Computed values

| Formula | Symmetry | Case | Method | Total magnetic moment per cell [μB] | Largest atomic spin magnetic moment [μB] |
|---|---|---|---|---|---|
| WV3S4Te4 | P3m1 | I substituting for Te (site 3 of 4), 25% I | HSE06 hybrid DFT | 2.324 | 1.442 |